[DFT (PBEsol)] SiGe(11-20) surface (space group P-3m1, #164), 7.9 Å film, hydrogen-capped: ionization potential = 4.74 eV
[r2SCAN+D3(BJ)-ATM] Hg3Zn2Se2Te3(11-20) surface (space group R3m, #160), 8.9 Å film: ionization potential = 5.46 eV